DFT results

1. amorphous Si3N4 with 4.3 NH2 and 4.3 NH per nm², etch step (*N)2(*NH)Si(NH2) + HF(g) → (*N)2SiF(NH2)···*NH2 (HF adding across the Si-N back bond (to *NH), with a neighbouring group of the surface as the proton's relay), at the Si that starts bonded to N at 1.71, N at 1.71, N at 1.81 and N at 1.85 Å, 1.16 nm² cell: HSE06-D3(BJ)//r2SCAN+rVV10 (remark: one patch of a glass that a learned potential made; one site of one small amorphous model; the surface is metastable, as it has a lower form) calculated E_gap (thin slab, incl. surface states, before reaction) 4.34 eV, pre-reaction highest occupied energy level of the slab with respect to vacuum -5.17 eV, vacuum-referenced lowest unoccupied eigenvalue of the slab prior to the step -0.83 eV
2. hydrogen-terminated Si(111) surface with one H atom bonded to each topmost Si, reaction Si-H* + AlCl3 → Si-AlCl2* + HCl (ligand exchange on a hydrogen-ended surface), 1.15 nm² cell: r2SCAN+rVV10 (remark: its k-points omit Γ, so the gap may be too wide) calculated energy gap of the unreacted thin slab including surface states 1.43 eV, calculated band gap of the thin slab at the transition state (surface states included) 1.42 eV, calculated E_LUMO − E_HOMO of the thin slab after the step (surface states counted, any volatile product removed) 1.43 eV
3. α-cristobalite SiO2(101) with 4.9 single silanols per nm², reaction O-H* + InCl3 → O-InCl2* + HCl (first ligand exchange), 1.63 nm² cell: r2SCAN+rVV10 calculated energy gap of the unreacted thin slab including surface states 6.71 eV, calculated band gap of the thin slab at the transition state (surface states included) 5.01 eV, calculated E_LUMO − E_HOMO of the thin slab after the step (surface states counted, any volatile product removed) 5.12 eV